{"compound": "CH7P7O4", "space_group": "Pc", "system": "at 4.5 GPa", "method": "rVV10", "volume [Å³ per atom]": 12.2}
{"compound": "BiCHf2", "space_group": "P63/mmc", "method": "vdW-DF-cx", "volume [Å³ per atom]": 17.8}
{"compound": "ordered Zr2Te2.5S0.5", "space_group": "C2/m", "method": "PET-MAD-S 1.6 (machine-learned potential)", "formation energy from the elements [eV per atom]": -1.19}
{"compound": "AsCaInSe", "space_group": "R3m", "method": "LAK", "calculated direct gap Eg,dir [eV]": 1.045}
{"compound": "Co5Ir", "space_group": "P-62m", "method": "r²SCAN", "transverse sound velocity vt of the polycrystalline aggregate [km/s]": 2.909, "ΘD (elastic) [K]": 430.9}
{"compound": "Ca3OZn", "space_group": "Pm-3m", "method": "r²SCAN", "cell length a [Å]": 4.803, "crystallographic density Dx [g/cm^3]": 3.021, "average nearest-neighbor distance ⟨dNN⟩ [Å]": 2.601, "minimum first-shell coordination distance d_min of O [Å]": 2.402, "maximum distance from O to its first-shell neighbors [Å]": 2.402}
{"compound": "RuPtCuAl", "space_group": "F-43m", "method": "r²SCAN", "remark": "doubtful", "degree of spin polarisation around EF [%]": -46.65, "C11 [GPa]": 172.0, "C12 [GPa]": 213.8, "C44 [GPa]": 74.34, "maximum local spin moment [μ_B]": 0.818}
{"compound": "C18H19F2FeN6O3S2", "space_group": "Cc", "method": "rVV10", "remark": "doubtful: the run may have ended in a false, metastable or unconverged electronic or spin state", "bulk elastic modulus [GPa]": 18}
{"compound": "AlAs3In4N2", "space_group": "Cm", "method": "MACE-MPA-0 (machine-learned potential)", "remark": "doubtful; without LO-TO splitting", "maximum zone-center phonon frequency (no LO-TO splitting) [1/cm]": 666}
{"compound": "CoIrO6Pb", "space_group": "P312", "method": "MACE-MPA-0 (machine-learned potential)", "volume [Å³ per atom]": 12.8}
{"compound": "O2Sc2Se", "space_group": "P-3m1", "method": "GGA-PBEsol", "volume [Å³ per atom]": 14.0}
{"compound": "Al3Au4La", "space_group": "P4/mmm", "system": "keeping the LaAu4Ga3 lattice", "method": "WC", "remark": "doubtful", "near-Fermi-level density of states (DOS, window half-width ≈ 0.2 eV) [states/eV per atom]": 0.526}